harmonic transition-state theory on RPBE//rev-vdW-DF2 run on reaction SiH3CH3* → CH3* + SiH3* on Si-terminated IrSi(011) (axes b < a < c) precovered with 3.2 (Cp) per nm², slab area 1.57 × 10⁻¹⁴ cm² per cell (remark: only an estimate, as no saddle converged; the reactant is unbound in this method, so this means little) finished: log10 of the forward rate constant in s⁻¹ at 200 °C = -21.9, log10 of the forward rate constant in s⁻¹ at 300 °C = -16.1, log10 of the forward rate constant in s⁻¹ at 400 °C = -12.1
harmonic transition-state theory on RPBE//rev-vdW-DF2 run on reaction Al(CH3)2Cl* → Al(CH3)Cl* + CH3* on Al-terminated γ-TiAl(110) finished: log10 of the forward rate constant in s⁻¹ at 200 °C = 11.8, log10 of the forward rate constant in s⁻¹ at 300 °C = 12.0, log10 of the forward rate constant in s⁻¹ at 400 °C = 12.1, log10 kb (s⁻¹ per site, unit coverages) at 300 °C = 9.4, reactive sticking coefficient at 300 °C (log10) = -2.1
harmonic transition-state theory on r2SCAN+rVV10//rev-vdW-DF2 run on reaction Al(N(CH3)2)2(EtCp)* → Al(N(CH3)2)(EtCp)* + N(CH3)2* on Al-terminated RuAl(100) (remark: the same calculation in rev-vdW-DF2 missed its lab check on barriers) finished: log10 of the forward rate constant in s⁻¹ at 200 °C = 3.2, log10 of the forward rate constant in s⁻¹ at 300 °C = 5.0, log10 of the forward rate constant in s⁻¹ at 400 °C = 6.3, log10 kb (s⁻¹ per site, unit coverages) at 300 °C = 9.2, reactive sticking coefficient at 300 °C (log10) = 0.0
harmonic transition-state theory on RPBE//rev-vdW-DF2 run on splitting of CH3CH* into CH3* and CH* on the NbSi2(10-12) surface with silicon as the outermost layer finished: log10 of the forward rate constant in s⁻¹ at 200 °C = -6.1, log10 of the forward rate constant in s⁻¹ at 300 °C = -2.7, log10 of the forward rate constant in s⁻¹ at 400 °C = -0.3, log10 kb (s⁻¹ per site, unit coverages) at 300 °C = -6.5
harmonic transition-state theory on optB88-vdW//rev-vdW-DF2 run on elementary step cyclo[CH(SiH3)CHCHCHCH]* ⟶ cyclo[CH(SiH2)CHCHCHCH]* + H* on the Ru/Si-terminated (110) facet of RuSi in the CsCl structure (remark: the same calculation in rev-vdW-DF2 missed its lab check on barriers; it probably has a faster way to split) finished: log10 of the forward rate constant in s⁻¹ at 200 °C = 10.8, log10 of the forward rate constant in s⁻¹ at 300 °C = 11.2, log10 of the forward rate constant in s⁻¹ at 400 °C = 11.5, log10 kb (s⁻¹ per site, unit coverages) at 300 °C = 10.4, reactive sticking coefficient at 300 °C (log10) = 0.0
harmonic transition-state theory on RPBE//rev-vdW-DF2 run on the reaction dmap* + H2O* → Hdmap* + OH* on Ni(111), Hdmap: 1-dimethylamino-2-propanol, dmap: 1-dimethylamino-2-propoxide finished: common logarithm of the rate constant of the forward reaction in s⁻¹ per site, at 200 °C and unit coverages = 7.0, common logarithm of the rate constant of the forward reaction in s⁻¹ per site, at 300 °C and unit coverages = 7.7, common logarithm of the rate constant of the forward reaction in s⁻¹ per site, at 400 °C and unit coverages = 8.2, log10 kb (s⁻¹ per site, unit coverages) at 300 °C = 10.3
harmonic transition-state theory on RPBE//rev-vdW-DF2 run on the reaction (CH3)3CNH* → (CH3)3CN* + H* on Si-terminated hexagonal MoSi2(10-11) finished: log10 of the forward rate constant in s⁻¹ at 200 °C = 5.6, log10 of the forward rate constant in s⁻¹ at 300 °C = 7.0, log10 of the forward rate constant in s⁻¹ at 400 °C = 8.0, log10 kb (s⁻¹ per site, unit coverages) at 300 °C = 7.1
harmonic transition-state theory on r2SCAN+rVV10//rev-vdW-DF2 run on HI* → H* + I* on Si-terminated TaSi2(10-12) (remark: the same calculation in rev-vdW-DF2 missed its lab check on barriers) finished: log10 of the forward rate constant in s⁻¹ at 200 °C = 11.9, log10 of the forward rate constant in s⁻¹ at 300 °C = 12.0, log10 of the forward rate constant in s⁻¹ at 400 °C = 12.0, reactive sticking coefficient at 300 °C (log10) = -0.3
harmonic transition-state theory on r2SCAN+rVV10//rev-vdW-DF2 run on reaction Mo((CH3)3CN)2(N(CH3)2)2* → Mo(CH3C(CH2)(CH3)N)((CH3)3CN)(N(CH3)2)2* + H* on Mo(110) precovered with 9.1 H per nm², slab area 1.75 × 10⁻¹⁴ cm² per cell (remark: the same calculation in rev-vdW-DF2 missed its lab check on clean surfaces' barriers; may be too fast, as any rise to the separated fragments isn't counted) finished: log10 of the forward rate constant in s⁻¹ at 200 °C = 3.3, log10 of the forward rate constant in s⁻¹ at 300 °C = 4.9, log10 of the forward rate constant in s⁻¹ at 400 °C = 6.1, common logarithm of the reaction probability per surface collision from the gas phase at 300 °C, layer blocking not included = 0.0
harmonic transition-state theory on r2SCAN+rVV10//rev-vdW-DF2 run on reaction Ti(N(CH3)2)2(NH2)* → Ti(N(CH3)2)(NH2)* + N(CH3)2* on N/Ti-terminated TiN(100) (remark: the same calculation in rev-vdW-DF2 missed its lab check on barriers) finished: log10 of the forward rate constant in s⁻¹ at 200 °C = -2.7, log10 of the forward rate constant in s⁻¹ at 300 °C = -0.1, log10 of the forward rate constant in s⁻¹ at 400 °C = 1.8, log10 kb (s⁻¹ per site, unit coverages) at 300 °C = 5.7
harmonic transition-state theory on rev-vdW-DF2 run on the reaction cyclo[CH(SiI2)CHCHCHCH]* → (Cp)* + SiI2* on Si-terminated PtSi(011) (axes b < a < c) (remark: this method missed its lab check on barriers) finished: log10 of the forward rate constant in s⁻¹ at 200 °C = 2.4, log10 of the forward rate constant in s⁻¹ at 300 °C = 4.4, log10 of the forward rate constant in s⁻¹ at 400 °C = 5.8, log10 kb (s⁻¹ per site, unit coverages) at 300 °C = 8.2
harmonic transition-state theory on r2SCAN+rVV10//rev-vdW-DF2 run on reaction AlH2(EtCp)* → AlH2* + (EtCp)* on Al/Ir-terminated IrAl(110) (remark: the same calculation in rev-vdW-DF2 missed its lab check on barriers; a bond is so stretched that an adsorbate may be little more than its pieces; a pose with a barely broken bond is lower; the path may rise further; only an estimate, as no saddle converged) finished: log10 of the forward rate constant in s⁻¹ at 200 °C = 11.8, log10 of the forward rate constant in s⁻¹ at 300 °C = 11.8, log10 of the forward rate constant in s⁻¹ at 400 °C = 11.9